triclinic LaPdF6 [P-1]; DFT-r2SCAN; mean spins with what they induce (Pd) 1 μB
rhombohedral Y2Pt6ZnB [R-3m]; DFT-r2SCAN; computed band gap 0.0 eV
Mg2Pd3Au3 [Pmmm]; DFT-r2SCAN; absorption of a small sphere in water (400 to 700 nm) 19 μm²/μm³; absorption of a small sphere in water (700 to 1350 nm) 4.2 μm²/μm³
triclinic La4Cu6MnS10 [P-1]; DFT-r2SCAN; distance to the next valence band of its spin 0.00 eV
trigonal Ca3Au2As [P-3m1]; DFT-r2SCAN; electrons per atom (filled shells, Au 5d) 9.9; band centre from the Fermi level (filled shells, Au 5d) -4.92 eV; electrons per atom (filled shells, As 4s) 1.8; band centre from the Fermi level (filled shells, As 4s) -10.83 eV; electrons per atom (filled shells, As 4p) 4.7; band centre from the Fermi level (filled shells, As 4p) -2.58 eV
trigonal RbNaPuBr6 [P-31c]; r2SCAN+U; energy above hull 14 meV/atom; density 3.88 g/cm³
hexagonal Ti6GeSb2 [P-62m]; DFT-r2SCAN; quadrupole coupling size (Sb) 61.8 MHz; highest NQR line (Sb) 18.5 MHz
Cs3Li2Br5 [Imm2]; r2SCAN+rVV10; volume 33 Å³ per atom
MgZr5Al3 [P63/mcm]; DFT-r2SCAN; resistivity times mean free path along worst axis 32.3 ×10⁻¹⁶ Ω m²
rhombohedral Hf2FeAl3 [R-3m]; DFT-r2SCAN; elastic constant (C11) 262 GPa; elastic constant (C12) 63.6 GPa; elastic constant (C13) 67.0 GPa; elastic constant (C33) 267 GPa; elastic constant (C44) 100 GPa; elastic constant (C14) 1.5 GPa
tetragonal YbSb2O4Cl [P4/mmm]; DFT-r2SCAN; mean Bader charge (Yb) 2.18 e; mean Bader charge (Sb) 1.96 e; mean Bader charge (O) -1.34 e; mean Bader charge (Cl) -0.74 e
hexagonal RaGeTeO6 [P-6c2]; DFT-r2SCAN; electron effective mass 0.45 electron masses
Rh [Cmcm]; DFT-r2SCAN; nearest neighbours (Rh–Rh) 2.57 Å
URu3B2 [P6/mmm]; DFT-r2SCAN; shear modulus 143 GPa; Young's modulus 362 GPa; Poisson ratio 0.26; density 12.1 g/cm³; hydrostatic bulk modulus 252 GPa; universal anisotropy index 0.09
monoclinic Dy3Co2Ge4 [C2/m]; DFT-r2SCAN; elastic constant (C11) 158 GPa; elastic constant (C12) 86.2 GPa; elastic constant (C13) 42.6 GPa; elastic constant (C22) 191 GPa; elastic constant (C23) 41.1 GPa; elastic constant (C33) 214 GPa
orthorhombic PdGa3 [Cmcm]; DFT-r2SCAN; states at the Fermi level 0.24 per eV per atom